First-principles data

transition-state theory on r2SCAN+rVV10 run on amorphous SiO₂ film surface with an areal OH density of 4.1/nm², reaction OH* + pyrrole → NC4H4* + H2O, 1.45 nm² supercell, gas pressure 10 Pa (remark: this method missed its lab check on sticking probabilities; an approximate top, which may be no true saddle; one patch of a glass that a learned potential made; the adsorbed and transition states count from slightly different forms of the surface; the slab has a lower form) finished: base-10 logarithm of the per-site net rate in s⁻¹ at 150 °C, assuming no competing reactions = -9.6, base-10 logarithm of the per-site net rate in s⁻¹ at 250 °C, assuming no competing reactions = -7.9, base-10 logarithm of the per-site net rate in s⁻¹ at 350 °C, assuming no competing reactions = -6.6, base-10 logarithm of the per-site net rate in s⁻¹ at 450 °C, assuming no competing reactions = -5.7
transition-state theory on optB88-vdW//r2SCAN+rVV10 run on clean Mo(110), reaction [C5H7O2]* + MoO2Cl2 → Cl* + [C5H7O2]MoO2Cl* at a full inhibitor layer of acetylacetone (enol) (bound by Hacac → C5H7O2* + ½ H2; 3.3 per nm²), 1.54 nm² supercell, gas pressure 10 Pa (remark: not checked against measurements; an unconfirmed saddle; the adsorbed precursor is ionized, so this holds only at about one per cell; the product can fall back, so it assumes a further step that takes 1 s; with estimated vibrations) finished: base-10 logarithm of the per-site net rate in s⁻¹ at 250 °C, assuming no competing reactions = -10.0, base-10 logarithm of the per-site net rate in s⁻¹ at 400 °C, assuming no competing reactions = -10.9, base-10 logarithm of the per-site net rate in s⁻¹ at 550 °C, assuming no competing reactions = -11.5
transition-state theory on HSE06-D3(BJ)//r2SCAN+rVV10 run on NH₂/NH-terminated amorphous Si₃N₄ (4.3 NH₂/nm², 4.3 NH/nm²), reaction [C2H2N3]* + MoCl5 → Cl* + [C2H2N3]MoCl4 at a full inhibitor layer of 1,2,4-triazole (bound by triazole + NH2* → C2H2N3* + NH3; 3.4 per nm²), 1.16 nm² supercell, gas pressure 10 Pa (remark: not checked against measurements; from a constrained structure, not a true saddle; its edge-sharing tetrahedra may be unusually reactive; one patch of a glass that a learned potential made; the slab has a lower form; with estimated vibrations) finished: base-10 logarithm of the per-site net rate in s⁻¹ at 250 °C, assuming no competing reactions = -12.2, base-10 logarithm of the per-site net rate in s⁻¹ at 400 °C, assuming no competing reactions = -9.8, base-10 logarithm of the per-site net rate in s⁻¹ at 550 °C, assuming no competing reactions = -8.4
transition-state theory on optB88-vdW//r2SCAN+rVV10 run on clean W(110), reaction Si(nPr)Cl3 → SiC3H7Cl* + Cl* + Cl* (in which further bonds part too; Si(nPr)Cl3 = trichloro(propyl)silane), 1.13 nm² supercell, gas pressure 10 Pa (remark: r2SCAN+rVV10 missed its lab check on sticking probabilities; a lower path may exist; other bonds change too) finished: base-10 logarithm of the per-site net rate in s⁻¹ at 150 °C, assuming no competing reactions = 3.5, base-10 logarithm of the per-site net rate in s⁻¹ at 250 °C, assuming no competing reactions = 2.7, base-10 logarithm of the per-site net rate in s⁻¹ at 350 °C, assuming no competing reactions = 2.1, base-10 logarithm of the per-site net rate in s⁻¹ at 450 °C, assuming no competing reactions = 1.7
transition-state theory on HSE06-D3(BJ)//r2SCAN+rVV10 run on a-WO₃ surface (4.1 OH nm⁻²) representing the native oxide of tungsten, reaction Ru(tmm)(CO)3 → C7H5O3Ru* + H* (by C-H scission; Ru(tmm)(CO)3 = tricarbonyl(trimethylenemethane)ruthenium), 1.46 nm² supercell, gas pressure 10 Pa (remark: r2SCAN+rVV10 missed its lab check on sticking probabilities; one patch of a glass that a learned potential made; the product can fall back, so it assumes a further step that takes 1 s; with estimated vibrations) finished: base-10 logarithm of the per-site net rate in s⁻¹ at 150 °C, assuming no competing reactions = -24.1, base-10 logarithm of the per-site net rate in s⁻¹ at 250 °C, assuming no competing reactions = -22.2, base-10 logarithm of the per-site net rate in s⁻¹ at 350 °C, assuming no competing reactions = -20.9, base-10 logarithm of the per-site net rate in s⁻¹ at 450 °C, assuming no competing reactions = -19.9
transition-state theory on r2SCAN+rVV10 run on amorphous TiO2 with 4.1 OH per nm², reaction O-H* + Ru(EtCp)2 → O-Ru(EtCp)* + EtCpH (Ru(EtCp)2 = bis(ethylcyclopentadienyl)ruthenium) at a full inhibitor layer of acetylacetone (enol) (bound by Hacac + OH* → C5H7O2* + H2O; 2.0 per nm²), less one molecule per cell,, 1.46 nm² cell, gas at 10 Pa (remark: not checked against measurements; one patch of a glass that a learned potential made; with estimated vibrations) finished: base-10 logarithm of the per-site net rate in s⁻¹ at 150 °C, assuming no competing reactions = -19.8, base-10 logarithm of the per-site net rate in s⁻¹ at 250 °C, assuming no competing reactions = -16.3, base-10 logarithm of the per-site net rate in s⁻¹ at 350 °C, assuming no competing reactions = -14.0
transition-state theory on HSE06-D3(BJ)//r2SCAN+rVV10 run on amorphous InGaZnO₄ film surface with an areal OH density of 6.9/nm², reaction [C6H6N]* + MoO2Cl2 → Cl* + [C6H6N]MoO2Cl at a full inhibitor layer of aniline (bound by aniline + OH* → C6H6N* + H2O; 4.3 per nm²), less one molecule per cell,, 1.16 nm² supercell, gas pressure 10 Pa (remark: not checked against measurements; an unconfirmed saddle; in the adsorbed product the ligand only bridges to the surface; one patch of a glass that a learned potential made; the slab has a lower form; with estimated vibrations) finished: base-10 logarithm of the per-site net rate in s⁻¹ at 250 °C, assuming no competing reactions = -3.0, base-10 logarithm of the per-site net rate in s⁻¹ at 400 °C, assuming no competing reactions = -1.2, base-10 logarithm of the per-site net rate in s⁻¹ at 550 °C, assuming no competing reactions = -0.1
transition-state theory on optB88-vdW//r2SCAN+rVV10 run on amorphous Al2O3 with 7.2 OH per nm², reaction [C5H7O2]* + Mo(CO)6 → [C5H7O2]Mo(CO)5* + CO at a full inhibitor layer of acetylacetone (enol) (bound by Hacac + OH* → C5H7O2* + H2O; 3.6 per nm²), less one molecule per cell,, 1.11 nm² cell, gas at 10 Pa (remark: not checked against measurements; one patch of a glass that a learned potential made; the slab has a lower form; with estimated vibrations) finished: base-10 logarithm of the per-site net rate in s⁻¹ at 150 °C, assuming no competing reactions = -7.4, base-10 logarithm of the per-site net rate in s⁻¹ at 250 °C, assuming no competing reactions = -5.8, base-10 logarithm of the per-site net rate in s⁻¹ at 350 °C, assuming no competing reactions = -4.7